Within vdW-DF-C09, Ti₂IrAl₃ (#65) is found to have a computed band-gap energy of 0.00 eV.

Within r²SCAN, Pd₂Co₃Pt₂Ni (#119) (-1.5% biaxial strain parallel to (100)) (remark: doubtful) is found to have a strain energy per atom of -5.003 meV/atom.

C₈H₂₈F₆N₂O₄V₂ (#2) (at a pressure of 2 GPa) was studied in optB88-vdW (remark: doubtful: it relaxed to a cell whose proportions differ from the given one's by over 8%), where its magnetic moment equals 0.04 μB/atom.

PtP (#166) (-1.5% biaxial strain parallel to (0001)) was studied in SCAN, where its D(E) averaged from about 0.2 eV below to about 0.2 eV above EF equals 0.533 states/eV per atom and its Fermi velocity averaged over the Fermi surface equals 5.905 10⁵ m/s.